At the GGA-PBE level, the Ni1 W2(110) surface [#139] (9.0 Å film) shows a work function of 4.93 eV.
According to GGA-PBEsol, a thin film exposing the (112̄0) face of Ag1 Co1 (about 8 Å thick) has a work function of 4.29 eV.